{"compound": "SiH(CH3)3* → Si(CH3)3* + H* on Ni(111)", "method": "RPBE//rev-vdW-DF2", "remark": "not checked against measurements", "ΔE of reaction with adsorbates at infinite separation [eV]": -0.55}
{"compound": "the reaction AlH(CH3)I* → AlH(CH3)* + I* on Al/Cu-terminated θ-CuAl2(101)", "method": "harmonic transition-state theory on RPBE//rev-vdW-DF2", "remark": "the saddle has no imaginary mode on a rigid slab", "log10(kf/s⁻¹) at 200 °C": 12.1, "log10(kf/s⁻¹) at 300 °C": 12.2, "log10(kf/s⁻¹) at 400 °C": 12.3, "log10 of the reverse rate constant in s⁻¹ at 300 °C, per site at unit coverages": 10.5, "log₁₀ of the surface reaction probability per collision from the gas phase at 300 °C": 0.0}